| Crystal | Symmetry | Theory | Remark | Maximum zone-center phonon frequency (no LO-TO splitting) [cm⁻¹] |
|---|---|---|---|---|
| ordered MgSe$_{0.5}$Te$_{0.5}$ | P4/mmm, No. 123 | PET-MAD-S 1.6+D3(BJ) (machine-learned potential) | without LO-TO splitting | 250 |